- KNa2BiO4 in P2/c: HSE calculated band gap 2.56 eV
- In2SnO5 (10-1) surface in C2/c: r²SCAN ionization energy 6.69 eV
- Ti2W3N5 in Amm2: r²SCAN V/N 9.9 A^3/atom
- ScTiAsP in P4/nmm: r2SCAN+rVV10 enthalpy of formation -1.36 eV per atom
- NaSnP in R3m: HSE06+D3 calculated smallest direct gap 2.26 eV, mass density 3.98 g/cc
- BaYAgTe3 in Cmcm, interstitial H: r2SCAN+rVV10, against HSE06's band edges H⁺ interstitial formation energy at the valence band edge 1.33 eV
- Th3AsSe2 in Immm: r²SCAN total magnetic moment per atom 0.00 μB/atom
- Be4HfN4 in R3m: r²SCAN bulk elastic modulus 210 GPa
- CuSc15O16(SeO3)8 in P1: r²SCAN mass density 3.92 g/cc, atomisation energy per atom 5.70 eV per atom
- Li2LaAlO4 in P3121: HSE calculated band gap 5.57 eV
- Pt8Sb in P-3m1: r²SCAN bulk elastic modulus 240 GPa
- CuGa2(SeO3)4 in P21/c: r2SCAN+U+rVV10 energy per unit area required to peel a layer from the bulk 20.1 meV Å⁻², non-dispersion part of the exfoliation energy 6 meV Å⁻²